Relaxed structures from a DFT study of Ge on In's site at the P core of the 90° Shockley partial in InP (F-43m)

They can include metastable forms and reference structures, such as a clean host or a free molecule. Learned potentials proposed many of the starting structures, and made any amorphous part.

The defect in the dipole's cell (GeIn287P288, charge +1), relaxed in r2SCAN:
576
Lattice="20.4103 -20.5032 0.021 22.9027 20.5032 -0.0398 0 0 16.707" pbc="T T T"
P 16.275 -14.103 0.012
P 11.418 -10.672 0.025
P 21.14 -7.262 0.002
P 28.306 -7.265 -0.001
In 8.951 -6.367 0.017
In 23.548 -6.396 -0.002
In 30.703 -6.439 0.015
P 30.798 -3.87 0.015
P 8.848 -3.813 0.015
In 3.96 -2.977 0.006
In 18.933 -2.986 -0.005
In 1.111 0.431 0.004
In 8.184 0.404 0.035
P 36.871 2.897 0.022
P 22.071 2.994 -0.014
In 39.286 3.843 -0.019
In 17.376 3.896 -0.008
In 24.486 3.868 -0.015
P 17.441 6.441 0
P 24.598 6.423 -0.008
P 31.883 6.359 0.043
In 34.307 7.25 -0.003
In 19.83 7.282 -0.009
In 27.018 7.269 0
P 12.643 9.786 -0.019
P 19.84 9.837 -0.002
P 27.052 9.829 -0.006
In 15.04 10.596 0.021
In 22.238 10.69 -0.011
In 29.472 10.686 0.009
P 22.184 13.249 -0.019
P 29.438 13.248 -0.014
In 17.369 14.021 0.03
In 24.59 14.105 -0.02
In 19.605 17.507 0.016
P 37.591 -3.891 0.146
P 3.531 -0.44 0.068
In 31.858 3.783 0.118
P 15.002 13.151 0.062
In 14.546 0.59 0.194
In 33.198 -3.107 0.265
P 33.964 -0.663 0.932
In 12.056 0.592 1.462
P 36.033 -0.775 1.778
P 12.754 -3.72 1.928
In 12.674 -6.298 2.031
P 30.068 -0.491 1.999
In 25.39 0.45 1.989
In 40.865 0.465 2.044
P 11.424 3.036 2.011
In 6.758 3.899 2.031
In 13.786 3.936 2.045
In 9.069 7.286 2.027
In 23.229 17.515 2.05
P 17.63 -17.5 2.096
In 20.044 -16.641 2.098
P 19.914 -14.09 2.095
P 27.086 -14.055 2.065
In 15.032 -13.266 2.102
In 22.322 -13.237 2.091
P 15.037 -10.689 2.095
P 22.288 -10.681 2.088
P 29.458 -10.67 2.073
In 31.868 -9.889 2.083
In 10.216 -9.763 2.118
In 17.465 -9.824 2.096
In 24.687 -9.819 2.087
P 17.52 -7.258 2.099
P 24.725 -7.262 2.084
P 31.868 -7.337 2.086
P 10.232 -7.178 2.104
In 19.946 -6.403 2.091
In 27.123 -6.42 2.081
P 27.239 -3.86 2.073
P 5.215 -3.815 2.108
P 20.105 -3.842 2.095
Ge 36.455 -3.145 2.086
In 22.528 -2.964 2.077
In 29.627 -3.027 2.087
In 7.643 -2.916 2.142
In 15.282 -2.929 2.057
P 15.908 -0.442 2.115
P 22.952 -0.423 2.056
In 4.785 0.433 2.132
In 18.281 0.424 2.105
P 4.393 2.979 2.072
P 18.508 2.982 2.08
P 25.707 2.997 2.061
In 35.534 3.723 2.091
In 28.158 3.83 2.073
In 20.897 3.857 2.081
P 35.508 6.314 2.075
P 21.003 6.416 2.083
P 28.242 6.395 2.083
P 13.839 6.473 2.078
In 30.675 7.242 2.135
In 16.244 7.252 2.09
In 23.404 7.28 2.083
P 16.244 9.802 2.11
P 23.437 9.841 2.081
P 30.706 9.822 2.098
In 18.635 10.646 2.091
In 25.848 10.699 2.082
P 18.594 13.207 2.092
P 25.811 13.26 2.073
In 20.984 14.075 2.075
In 28.229 14.129 2.078
P 20.838 16.631 2.059
P 22.845 20.059 2.05
In 34.264 -6.569 2.203
P 7.235 -0.378 2.253
P 33.03 2.878 2.252
P 34.301 -3.984 2.379
In 32.366 0.415 2.66
P 12.32 -0.421 3.854
P 37.606 -3.833 4.042
In 28.839 0.432 4.034
In 37.13 0.409 4.033
P 30.708 -4.062 4.128
In 11.645 -2.886 4.089
P 26.456 -0.435 4.126
P 39.589 -0.427 4.066
P 36.848 2.947 4.146
P 14.923 2.971 4.118
P 7.874 3.104 4.141
In 39.288 3.839 4.135
In 10.265 3.936 4.109
P 10.255 6.48 4.117
In 17.367 14.056 4.142
P 24.428 16.648 4.144
In 19.609 17.542 4.091
P 21.23 -17.516 4.185
In 23.633 -16.657 4.185
P 16.275 -14.108 4.184
P 23.509 -14.103 4.179
In 18.698 -13.246 4.181
In 25.904 -13.248 4.171
P 11.422 -10.681 4.198
P 18.678 -10.687 4.178
P 25.859 -10.694 4.172
In 28.255 -9.869 4.166
In 13.836 -9.767 4.174
In 21.092 -9.829 4.176
P 21.144 -7.27 4.173
P 28.261 -7.323 4.168
P 13.862 -7.184 4.153
In 30.671 -6.592 4.182
In 16.314 -6.364 4.183
In 23.548 -6.399 4.169
In 9.031 -6.237 4.196
P 16.435 -3.801 4.189
P 23.695 -3.842 4.164
P 9.063 -3.632 4.201
In 3.934 -2.989 4.187
In 18.903 -2.964 4.177
In 26.098 -2.982 4.158
P 3.537 -0.446 4.176
P 19.367 -0.433 4.233
In 1.139 0.439 4.155
In 14.717 0.397 4.192
In 21.794 0.441 4.175
P 22.087 2.993 4.164
P 29.355 2.95 4.184
In 17.311 3.826 4.16
In 24.502 3.86 4.154
P 17.408 6.388 4.178
P 24.615 6.423 4.165
P 31.879 6.351 4.246
In 19.801 7.249 4.173
In 34.309 7.238 4.169
In 12.651 7.284 4.165
In 27.034 7.284 4.168
P 12.639 9.828 4.17
P 19.827 9.81 4.177
P 27.079 9.852 4.167
In 15.049 10.596 4.207
In 22.224 10.674 4.17
In 29.502 10.735 4.178
P 22.175 13.233 4.166
P 29.508 13.315 4.161
In 24.579 14.093 4.158
In 31.844 3.774 4.335
P 15.021 13.145 4.264
In 8.359 0.585 4.382
In 32.977 -3.091 4.487
P 32.272 -0.619 5.132
In 10.845 0.585 5.652
P 30.19 -0.632 5.942
P 27.223 -3.895 6.246
In 29.62 -3.132 6.21
In 36.486 -3.028 6.245
P 36.119 -0.49 6.155
In 40.835 0.446 6.168
In 25.364 0.464 6.243
P 11.43 3.036 6.174
In 20.888 3.843 6.249
In 13.82 3.854 6.22
In 28.127 3.859 6.247
P 13.834 6.413 6.235
In 9.064 7.272 6.219
In 18.621 10.671 6.25
P 18.57 13.24 6.235
P 25.799 13.244 6.246
In 20.963 14.099 6.24
In 28.216 14.105 6.243
P 20.782 16.659 6.197
In 23.19 17.523 6.214
P 22.851 20.075 6.197
P 17.6 -17.512 6.268
In 20.022 -16.655 6.27
P 19.904 -14.1 6.272
P 27.08 -14.067 6.274
In 15.074 -13.219 6.272
In 22.314 -13.248 6.269
P 15.055 -10.655 6.258
P 22.28 -10.689 6.267
P 29.447 -10.683 6.258
In 31.849 -9.887 6.286
In 10.218 -9.766 6.285
In 17.482 -9.812 6.265
In 24.679 -9.827 6.257
P 17.533 -7.253 6.256
P 24.714 -7.272 6.259
P 31.84 -7.343 6.297
P 10.231 -7.181 6.282
In 19.957 -6.401 6.26
In 27.115 -6.449 6.26
In 12.673 -6.3 6.265
P 5.193 -3.846 6.266
P 20.113 -3.846 6.253
P 12.742 -3.716 6.271
In 22.535 -2.972 6.255
In 7.609 -2.923 6.267
In 15.251 -2.913 6.301
P 6.99 -0.435 6.315
P 22.96 -0.433 6.26
In 4.624 0.424 6.3
In 18.123 0.43 6.306
P 4.38 2.982 6.26
P 18.485 2.977 6.253
P 25.69 3.008 6.254
In 35.641 3.841 6.283
In 6.756 3.885 6.258
P 20.999 6.406 6.258
P 28.232 6.418 6.265
P 35.561 6.4 6.256
In 16.228 7.24 6.267
In 23.402 7.269 6.252
In 30.663 7.269 6.311
P 16.24 9.794 6.293
P 23.432 9.83 6.257
P 30.701 9.841 6.274
In 25.844 10.684 6.255
In 34.226 -6.543 6.368
P 15.663 -0.377 6.416
P 33.217 2.951 6.438
P 34.195 -3.997 6.481
In 33.842 0.486 6.841
P 10.572 -0.439 8.029
In 29.132 0.437 8.191
In 37.367 0.413 8.188
In 25.893 -13.203 8.346
P 25.871 -10.653 8.348
In 28.274 -9.824 8.344
P 13.897 -7.23 8.329
In 23.552 -6.396 8.349
P 37.685 -3.92 8.32
P 16.49 -3.841 8.345
P 23.712 -3.834 8.341
In 18.935 -2.985 8.349
In 26.121 -2.961 8.329
In 11.268 -2.906 8.262
P 19.37 -0.451 8.343
P 26.651 -0.431 8.256
P 39.747 -0.449 8.288
In 21.771 0.446 8.328
P 7.93 2.978 8.323
P 22.072 2.996 8.343
P 29.393 2.977 8.312
P 15.001 3.106 8.332
In 10.291 3.888 8.274
In 17.376 3.898 8.345
In 24.487 3.869 8.341
In 39.294 3.861 8.332
P 10.251 6.437 8.299
P 24.598 6.424 8.349
In 12.653 7.24 8.323
In 19.826 7.297 8.342
P 12.644 9.785 8.336
P 19.829 9.855 8.344
In 22.23 10.7 8.34
P 29.437 13.247 8.343
P 22.169 13.26 8.333
In 17.382 14.032 8.341
In 24.579 14.109 8.33
P 24.426 16.665 8.306
In 19.633 17.501 8.32
P 21.215 -17.521 8.361
In 23.615 -16.658 8.363
P 16.282 -14.087 8.365
P 23.509 -14.099 8.358
In 18.704 -13.233 8.363
P 11.42 -10.67 8.378
P 18.678 -10.674 8.359
In 13.846 -9.798 8.355
In 21.093 -9.82 8.355
P 21.143 -7.26 8.354
P 28.303 -7.267 8.351
In 8.95 -6.368 8.373
In 16.338 -6.394 8.35
In 30.699 -6.435 8.375
P 30.789 -3.867 8.353
P 8.846 -3.814 8.372
In 3.946 -2.98 8.357
P 3.529 -0.441 8.421
In 1.11 0.43 8.361
In 8.183 0.403 8.389
P 36.879 2.939 8.354
P 17.441 6.444 8.353
P 31.884 6.364 8.397
In 27.019 7.269 8.356
In 34.31 7.251 8.35
P 27.051 9.83 8.351
In 15.036 10.617 8.381
In 29.472 10.685 8.365
P 15.003 13.169 8.435
In 14.546 0.591 8.547
In 31.863 3.789 8.475
In 33.184 -3.083 8.638
P 33.936 -0.615 9.26
In 12.056 0.591 9.815
P 36.006 -0.628 10.105
P 12.754 -3.72 10.282
In 25.393 0.447 10.341
P 17.623 -17.503 10.449
P 19.913 -14.092 10.448
P 27.079 -14.063 10.419
In 22.32 -13.24 10.445
P 15.039 -10.685 10.449
P 22.286 -10.683 10.441
P 29.444 -10.685 10.427
In 31.853 -9.91 10.437
In 17.467 -9.821 10.449
In 24.684 -9.821 10.44
P 31.841 -7.369 10.441
P 24.721 -7.265 10.437
In 19.949 -6.402 10.444
In 27.119 -6.424 10.434
In 12.674 -6.298 10.385
P 27.233 -3.864 10.424
P 20.111 -3.842 10.447
In 22.536 -2.966 10.428
In 29.624 -3.039 10.438
In 15.283 -2.928 10.411
P 30.058 -0.498 10.359
P 22.954 -0.424 10.408
In 40.852 0.456 10.399
P 4.387 2.974 10.426
P 11.424 3.035 10.364
P 18.508 2.984 10.433
P 25.711 2.994 10.415
In 35.545 3.726 10.443
In 28.162 3.826 10.427
In 6.753 3.892 10.385
In 13.786 3.936 10.398
In 20.895 3.865 10.434
P 35.51 6.319 10.428
P 20.998 6.427 10.435
P 28.244 6.393 10.437
P 13.839 6.472 10.431
In 9.061 7.274 10.38
In 16.243 7.257 10.442
In 23.4 7.287 10.436
P 23.428 9.849 10.434
In 18.627 10.669 10.443
In 25.841 10.703 10.436
P 18.574 13.227 10.443
P 25.799 13.265 10.426
In 20.964 14.089 10.428
In 28.22 14.129 10.432
P 20.821 16.646 10.413
In 23.214 17.513 10.405
P 22.838 20.059 10.403
In 20.037 -16.644 10.452
In 15.033 -13.262 10.456
In 10.218 -9.766 10.473
P 17.522 -7.255 10.453
P 10.232 -7.18 10.458
P 5.201 -3.815 10.462
In 36.514 -3.14 10.452
In 7.633 -2.918 10.496
P 15.909 -0.441 10.468
In 4.78 0.428 10.487
In 18.282 0.425 10.458
In 30.677 7.241 10.492
P 16.243 9.805 10.462
P 30.707 9.821 10.454
In 34.218 -6.549 10.567
P 7.232 -0.379 10.607
P 33.035 2.886 10.61
P 34.171 -4.009 10.752
In 32.353 0.423 11.005
P 12.32 -0.421 12.207
In 37.093 0.432 12.347
In 11.643 -2.886 12.441
P 39.563 -0.436 12.413
In 28.834 0.428 12.391
P 21.224 -17.519 12.539
In 23.627 -16.661 12.539
P 16.277 -14.104 12.538
P 23.504 -14.107 12.534
In 25.899 -13.254 12.525
In 18.699 -13.245 12.535
P 18.678 -10.686 12.532
P 25.851 -10.701 12.526
In 28.247 -9.877 12.519
In 13.836 -9.768 12.529
In 21.093 -9.83 12.53
P 21.144 -7.271 12.528
P 28.246 -7.334 12.524
P 13.863 -7.184 12.506
In 30.655 -6.6 12.532
In 16.315 -6.364 12.536
In 23.547 -6.401 12.524
In 9.03 -6.238 12.548
P 30.643 -4.074 12.511
P 16.437 -3.801 12.542
P 23.697 -3.844 12.519
In 3.92 -2.991 12.545
In 18.906 -2.965 12.528
In 26.101 -2.985 12.514
P 3.532 -0.448 12.531
P 26.452 -0.438 12.482
In 1.133 0.435 12.508
In 14.717 0.397 12.545
In 21.795 0.441 12.526
P 29.357 2.947 12.539
P 14.923 2.971 12.471
P 22.086 2.994 12.514
P 36.848 2.968 12.513
P 7.873 3.101 12.494
In 17.311 3.827 12.513
In 39.289 3.843 12.491
In 10.264 3.932 12.463
In 24.503 3.86 12.505
P 17.408 6.388 12.528
P 24.614 6.424 12.515
P 10.253 6.476 12.47
In 34.313 7.231 12.527
In 12.65 7.279 12.519
In 19.797 7.262 12.526
In 27.033 7.285 12.519
P 12.637 9.821 12.522
P 19.816 9.825 12.534
P 27.077 9.853 12.517
In 22.216 10.683 12.525
In 29.501 10.735 12.53
P 22.161 13.243 12.52
P 29.505 13.315 12.512
In 17.384 14.046 12.541
In 24.567 14.097 12.514
P 24.408 16.652 12.508
In 19.629 17.53 12.493
P 11.423 -10.686 12.554
P 37.692 -3.899 12.583
P 9.06 -3.633 12.552
P 19.367 -0.433 12.585
P 31.882 6.347 12.605
In 15.044 10.601 12.556
P 15.024 13.143 12.604
In 8.358 0.582 12.735
In 31.848 3.769 12.694
In 32.924 -3.124 12.822
P 32.262 -0.64 13.482
In 10.845 0.584 14.005
P 30.184 -0.631 14.302
P 36.133 -0.502 14.5
In 40.822 0.438 14.499
P 11.429 3.035 14.527
P 17.596 -17.519 14.623
In 20.019 -16.659 14.625
P 19.901 -14.104 14.626
P 27.079 -14.069 14.627
In 22.312 -13.25 14.623
In 15.072 -13.225 14.627
P 15.053 -10.66 14.613
P 22.278 -10.692 14.621
P 29.445 -10.686 14.611
In 31.847 -9.891 14.635
In 10.218 -9.767 14.638
In 17.481 -9.814 14.619
In 24.676 -9.829 14.612
P 17.532 -7.256 14.61
P 24.71 -7.274 14.616
P 31.837 -7.347 14.645
P 10.231 -7.182 14.633
In 19.956 -6.403 14.614
In 27.111 -6.45 14.615
In 12.673 -6.3 14.618
P 27.206 -3.895 14.616
P 5.194 -3.846 14.617
P 20.112 -3.847 14.607
P 12.742 -3.717 14.623
In 29.598 -3.124 14.588
In 22.534 -2.973 14.608
In 7.609 -2.923 14.618
P 22.958 -0.433 14.613
In 25.362 0.464 14.597
P 4.38 2.981 14.612
P 18.485 2.977 14.606
P 25.689 3.008 14.605
In 20.888 3.843 14.599
In 6.756 3.884 14.61
In 13.82 3.852 14.574
In 28.125 3.86 14.597
P 13.833 6.411 14.59
P 20.998 6.406 14.607
P 28.231 6.418 14.616
P 35.56 6.387 14.618
In 16.229 7.235 14.618
In 9.063 7.269 14.571
In 23.402 7.268 14.602
P 16.241 9.788 14.64
P 23.431 9.829 14.606
P 30.701 9.84 14.626
In 18.623 10.666 14.626
In 25.843 10.684 14.606
P 18.573 13.233 14.638
P 25.798 13.244 14.596
In 20.964 14.098 14.608
In 28.215 14.105 14.595
P 20.78 16.657 14.611
In 23.189 17.523 14.597
P 22.843 20.074 14.552
In 34.226 -6.553 14.699
In 36.479 -3.041 14.656
In 15.251 -2.914 14.652
P 6.99 -0.436 14.67
In 4.623 0.424 14.652
In 18.123 0.429 14.659
In 35.638 3.825 14.651
In 30.662 7.268 14.664
P 34.181 -4.007 14.819
P 15.662 -0.377 14.769
P 33.218 2.922 14.802
In 33.856 0.449 15.181
P 10.573 -0.438 16.382
In 29.129 0.442 16.542
In 37.371 0.371 16.541
In 11.27 -2.906 16.614
P 39.756 -0.45 16.645
P 26.648 -0.429 16.612
In 10.291 3.889 16.628
P 21.218 -17.52 16.714
In 23.618 -16.656 16.716
P 23.511 -14.098 16.711
In 18.698 -13.241 16.716
In 25.895 -13.202 16.7
P 18.674 -10.68 16.713
P 25.874 -10.651 16.702
In 13.844 -9.8 16.708
In 21.09 -9.823 16.709
In 28.277 -9.823 16.697
P 13.896 -7.232 16.683
In 16.337 -6.396 16.704
P 16.488 -3.842 16.698
P 23.702 -3.834 16.7
In 26.107 -2.957 16.693
P 19.368 -0.451 16.696
In 21.769 0.445 16.68
P 7.931 2.98 16.677
P 29.387 2.981 16.665
P 15.001 3.105 16.686
P 10.251 6.438 16.653
In 12.652 7.239 16.677
P 24.446 16.661 16.668
